Computed values

formula & space group & case & theory & remark & result \\
\hline
D03 Fe$_{3}$Ga & - & - & v2-sregTM & doubtful: the average over energy may be far from the value at the Fermi level itself, and can even change the other way & electronic DOS in a window of about ±0.4 eV centered on the Fermi energy 0.904 states/eV per atom; spin polarization near the Fermi level -40.04 % \\
NTi$_{2}$Zn MAX phase & - & F$_{\mathrm{N}}$, 1/8 substitution & PBEsol+U & - & electronic DOS in a window of about ±0.4 eV centered on the Fermi energy 0.578 states/eV per atom \\
Ti6Co7Al16 & Fm-3m & Rh substituting for Co (site 1 of 2), 1 in 7 & HSE & - & electronic DOS in a window of about ±0.4 eV centered on the Fermi energy 0.521 states/eV per atom \\
Ge$_{2}$Hf$_{3}$ & P4/mbm, #127 & Ag$_{\mathrm{Hf}}$ (4-fold site), 1/18 substitution & BEEF-vdW & - & electronic DOS in a window of about ±0.4 eV centered on the Fermi energy 0.587 states/eV per atom \\
MoNi$_{2}$Ru$_{2}$ & I4mm, #107 & Pb$_{\mathrm{Mo}}$, 1/5 substitution & HISS & - & electronic DOS in a window of about ±0.4 eV centered on the Fermi energy 0.700 states/eV per atom \\
Cr3Si-type trimolybdenum silicide & - & Pd$_{\mathrm{Si}}$, 12.5% Pd substitution & r2SCAN+SOC & - & electronic DOS in a window of about ±0.4 eV centered on the Fermi energy 0.463 states/eV per atom \\
O$_{6}$PtRa$_{2}$Sr & Fm$\bar{3}$m, #225 & - & r2SCAN+SOC & - & electronic DOS in a window of about ±0.4 eV centered on the Fermi energy 0.588 states/eV per atom \\
W (tungsten) & Pm$\bar{3}$n, #223 & - & HSE & - & electronic DOS in a window of about ±0.4 eV centered on the Fermi energy 0.289 states/eV per atom \\
Fe6GaGe & P-6m2 & neutral Ge-on-Fe antisite (site 2 of 2), 24-atom cell & GGA-PBEsol & - & electronic DOS in a window of about ±0.4 eV centered on the Fermi energy 0.844 states/eV per atom; spin polarization near the Fermi level -23.84 %; total spin moment m$_{s}$ of the cell 33.52 Bohr magnetons; maximum spin magnetic moment on a single atom 2.119 Bohr magnetons \\
CSi$_{2}$Ti$_{6}$ & P$\bar{6}$2m, #189 & - & HSE & - & electronic DOS in a window of about ±0.4 eV centered on the Fermi energy 0.302 states/eV per atom \\
Ba$_{2}$Ga$_{4}$Pd$_{3}$Pt & C222, #21 & Zn$_{\mathrm{Pd}}$ (5-fold site), 1/9 substitution & HSE & - & electronic DOS in a window of about ±0.4 eV centered on the Fermi energy 0.429 states/eV per atom \\
AlCuNi & I4mm, #107 & - & GGA-PBEsol & - & electronic DOS in a window of about ±0.4 eV centered on the Fermi energy 0.463 states/eV per atom \\
La$_{3}$Zn$_{2}$ & I4/mmm, #139 & - & HSE12s & - & electronic DOS in a window of about ±0.4 eV centered on the Fermi energy 0.782 states/eV per atom \\
GeSc$_{2}$Te & R$\bar{3}$m, #166 & neutral O$_{\mathrm{i}}$, 28-atom supercell & GGA-PBEsol & - & electronic DOS in a window of about ±0.4 eV centered on the Fermi energy 0.257 states/eV per atom \\
GeHfPd & P31m, #157 & Ga$_{\mathrm{Ge}}$ (next to 6 Hf and 3 Pd), 1/9 substitution & WC & - & electronic DOS in a window of about ±0.4 eV centered on the Fermi energy 0.460 states/eV per atom \\
Sb$_{8}$Te$_{3}$ & R$\bar{3}$m, #166 & Nb$_{\mathrm{Sb}}$ (site 2 of 4), 4.17% Nb substitution & mBEEF & - & electronic DOS in a window of about ±0.4 eV centered on the Fermi energy 0.327 states/eV per atom \\
Ag$_{4}$BaMg$_{2}$Zn & R$\bar{3}$m, #166 & neutral Ba$_{\mathrm{i}}$, 32-atom supercell & r²SCAN & - & electronic DOS in a window of about ±0.4 eV centered on the Fermi energy 0.417 states/eV per atom \\
hexagonal pentatitanium trisilicide & - & Rh$_{\mathrm{Ti}}$ (8-fold site), 1/20 substitution & GGA-PBEsol & - & electronic DOS in a window of about ±0.4 eV centered on the Fermi energy 0.738 states/eV per atom \\
AuInMg$_{2}$ & P4/mmm, #123 & neutral V$_{\mathrm{Au}}$, 32-atom supercell & r²SCAN & - & electronic DOS in a window of about ±0.4 eV centered on the Fermi energy 0.329 states/eV per atom \\
CuS$_{2}$SeY$_{4}$ & P2/m, #10 & Sc$_{\mathrm{Y}}$ (next to 2 Cu, 3 S and 1 Se), 1/16 substitution & HSE & - & electronic DOS in a window of about ±0.4 eV centered on the Fermi energy 0.440 states/eV per atom \\
D019 Co$_{3}$Mo & - & Ge$_{\mathrm{Co}}$, 1/18 substitution & r²SCAN & doubtful & electronic DOS in a window of about ±0.4 eV centered on the Fermi energy 0.757 states/eV per atom; spin polarization near the Fermi level 9.88 %; total spin moment m$_{s}$ of the cell 9.245 Bohr magnetons; maximum spin magnetic moment on a single atom 1.082 Bohr magnetons \\
Sn3GeSi12 & Cm & - & LAK & - & electronic DOS in a window of about ±0.4 eV centered on the Fermi energy 0.073 states/eV per atom \\
B$_{3}$Ru$_{2}$ & P6$_{3}$/mmc, #194 & Bi$_{\mathrm{Ru}}$, 1/16 substitution & GGA-PBEsol & - & electronic DOS in a window of about ±0.4 eV centered on the Fermi energy 0.304 states/eV per atom \\
ScZr9In2 & P4/mmm & Pb substituting for In, 1 in 4 & r2SCAN+rVV10 & - & electronic DOS in a window of about ±0.4 eV centered on the Fermi energy 1.069 states/eV per atom \\